ScSi<sub>2</sub> (Cmcm) by r2SCAN -> nearest neighbours (Si–Si) 2.36 Å, nearest neighbours (Sc–Si) 2.73 Å
Tl<sub>3</sub>Ce<sub>2</sub>SnS<sub>6</sub> (C2/m) by r2SCAN+rVV10 -> nearest neighbours (Ce–S) 2.78 Å, nearest neighbours (Sn–S) 2.88 Å, nearest neighbours (Tl–S) 3.17 Å
ReP2H8Br6 (Fm-3m) by r2SCAN+rVV10 -> nearest neighbours (P–H) 1.40 Å, nearest neighbours (Re–Br) 2.52 Å
NiAuO2 (P63/mmc) by r2SCAN+U -> nearest neighbours (Ni–O) 1.99 Å, nearest neighbours (Au–O) 2.00 Å
MnCr<sub>2</sub>TiO<sub>6</sub> (R3) by r2SCAN+U -> nearest neighbours (Ti–O) 1.91 Å, nearest neighbours (Cr–O) 1.96 Å, nearest neighbours (Mn–O) 2.05 Å
Ba<sub>2</sub>BiGaO<sub>6</sub> (Fm-3m) by r2SCAN -> nearest neighbours (Ga–O) 2.01 Å, nearest neighbours (Bi–O) 2.11 Å, nearest neighbours (Ba–O) 2.91 Å
Ti5TaC3 (C2/m) by r2SCAN -> nearest neighbours (Ti–C) 2.11 Å, nearest neighbours (Ta–C) 2.13 Å
BaFeN2 (C2/c) by r2SCAN -> nearest neighbours (Fe–N) 1.82 Å, nearest neighbours (Ba–N) 2.90 Å
Np<sub>3</sub>Se<sub>5</sub> (Pnma) by r2SCAN -> nearest neighbours (Np–Se) 2.81 Å
Y<sub>3</sub>RhIrPtZn<sub>3</sub> (P-6) by r2SCAN -> nearest neighbours (Rh–Zn) 2.61 Å, nearest neighbours (Ir–Zn) 2.74 Å, nearest neighbours (Pt–Zn) 2.77 Å, nearest neighbours (Y–Ir) 2.88 Å
Y<sub>2</sub>CoIr<sub>3</sub>P<sub>4</sub> (P-4m2) by r2SCAN -> nearest neighbours (Ir–P) 2.32 Å, nearest neighbours (Co–P) 2.39 Å, nearest neighbours (Y–P) 3.07 Å
Sc2FeGeSi (C2/m) by r2SCAN -> nearest neighbours (Fe–Si) 2.29 Å, nearest neighbours (Fe–Ge) 2.48 Å, nearest neighbours (Sc–Si) 2.75 Å, nearest neighbours (Sc–Ge) 2.76 Å
Cs<sub>3</sub>MnCl<sub>7</sub> (P4/mbm) by r2SCAN+U+rVV10 -> nearest neighbours (Mn–Cl) 2.28 Å, nearest neighbours (Cs–Cl) 3.42 Å
KFe(SO<sub>4</sub>)F (C2/c) by r2SCAN+U -> nearest neighbours (S–O) 1.46 Å, nearest neighbours (Fe–F) 1.96 Å, nearest neighbours (Fe–O) 2.07 Å, nearest neighbours (K–F) 2.61 Å, nearest neighbours (K–O) 2.66 Å
Rb<sub>2</sub>BiScTe<sub>4</sub> (P2/m) by r2SCAN+rVV10 -> nearest neighbours (Sc–Te) 2.97 Å, nearest neighbours (Bi–Te) 3.12 Å, nearest neighbours (Rb–Te) 3.56 Å
Sc<sub>3</sub>Rh<sub>2</sub>Ga<sub>3</sub>Ge (P-62m) by r2SCAN -> nearest neighbours (Rh–Ga) 2.59 Å, nearest neighbours (Ga–Ge) 2.65 Å, nearest neighbours (Sc–Ge) 2.80 Å